Calculated properties

Within HSE06 on r2SCAN geometries, an In atom (bonded to 5 O; 3.54 Å from the defect) at interstitial H (charge -1; as H on metal; nearest metals Ga at 1.6 Å, In at 2.7 Å, Ga at 2.7 Å, Ga at 2.9 Å and Zn at 2.9 Å) in InGaZnO₄ in a low-density amorphous state at 5.24 g/cm³ (remark: such values missed their lab check, which had only other elements; a learned potential made the glass; usually not the lowest form at this charge; the sign means little, as η is near 1) is found to have a ¹¹⁵In NQCC (C_Q) of -93 MHz.